Calculated properties

Compound  Theory  Energy difference ΔE with respect to the starting configuration [eV]
Si: the Si(001) surface with 1 B, 1 P and 1 H added, and 1 Si removed, structure 25a201  Ours   (PBEsol)  -1.32
SiC: 4H-SiC with 2 N and 1 Si added, structure d43500  Ours   (PBEsol)  -0.75
HfO2: monoclinic HfO2 with 2 Ta added, and 2 Hf and 1 O removed, in charge state +2, structure e92844  r²SCAN  -0.34